A neutral Sn-on-Cu antisite in Cu4Zn8Sn in C2/m (26-atom cell) was studied in r2SCAN, where its D(E) averaged from about 0.4 eV below to about 0.4 eV above EF equals 0.296 states/eV per atom.
ScPtPdIn in F4̄3m, no. 216 was studied in r2SCAN+SOC, where its D(E) averaged from about 0.4 eV below to about 0.4 eV above EF equals 0.459 states/eV per atom.
Within r2SCAN, the (010) surface of VInF3 in C2/m (8.0 Å film) is found to have a magnetic moment of 0.50 Bohr magnetons per atom.
Within SG4, LiSnS₂ in R3̄m, no. 166 is found to have a D(E) averaged from about 0.4 eV below to about 0.4 eV above EF of 0.327 states/eV per atom.
Within r2SCAN, Ti2As in Pnma is found to have a unit cell dimension a of 6.622 Å, a lattice parameter b of 3.520 Å, a c lattice constant of 8.201 Å, a crystal density of 5.929 g cm⁻³, a mean NN distance of 2.569 Å and a minimum interatomic distance of 2.534 Å.
A neutral Cs monovacancy (V(Cs)) in Cs₂MgCrH₆ in P3̄m1, no. 164 (30-atom cell) was studied in CAM-B3LYP, where its computed largest energy gap near the Fermi level equals 3.057 eV, its computed energy of the lowest unoccupied state relative to the highest occupied state equals 0.000 eV, its total spin moment per cell equals 7 μB and its largest on-site spin moment equals 2.352 μB.
Rb₃KAg₂Sb₂ in Pm, no. 6 was studied in HISS, where its computed largest energy gap near the Fermi level equals 1.802 eV and its computed energy of the lowest unoccupied state relative to the highest occupied state equals 1.802 eV.
Substitutional Sb on the Se site (Sb(Se)) (site 3 of 3) in ordered PbS₀.₆₂₅Se₀.₃₇₅ in Cm, no. 8 (11.1% Sb) was studied in GAM, where its computed largest energy gap near the Fermi level equals 0.556 eV and its computed energy of the lowest unoccupied state relative to the highest occupied state equals 0.000 eV.